Q: What does HISS give for a (010) slab of Sc6NiZn5 [Cmmm] (13.9 Å thick film)?
A: The calculated bandgap energy is 0.00 eV.

Task: estimate the DFT-PBEsol result for CuAg3Zn2Zr2Se8 [C2].
Answer: calculated bandgap energy 0.78 eV

Q: What does DFT-PBEsol give for Sn5Pb3S2Se2Te4 [I4mm]?
A: The formation energy is -0.37 eV/atom.

Q: What does DFT-PBEsol give for Cd(Hg)^× in Mg3Cd2HgTe6 [P3m1] (pure-element reservoirs, 48-atom supercell)?
A: The E_f is -0.49 eV.